DFT results

baddeleyite-type HfO2, Sc-on-Hf substitution adjacent to a W-on-Hf substitution, charge 0, spin 1/2, about C1 symmetry, nucleus: W with 7 O at 1.90 to 2.22 Å, part of the defect and with the most spin by PBEsol on HSE06 geometries (remark: transition-metal guests' couplings missed their lab check; the orbital term is left out, and may be large; the isotropic part lacks core polarization) → axial part b of the tungsten-183 hyperfine interaction (A∥ = a_iso + 2b) 33.1 MHz
alpha-quartz O2Si [P3_221], C-on-O substitution adjacent to a S-on-O substitution, charge +1, spin 1/2, about C1 symmetry, nucleus: Si with 3 O at 1.61 Å and 1 C at 1.86 Å, 1.86 Å from the atom with the most spin by PBEsol on HSE06 geometries (remark: the isotropic part lacks core polarization) → ²⁹Si a_iso 32.7 MHz, b(²⁹Si) (A∥ = a + 2b) 0.72 MHz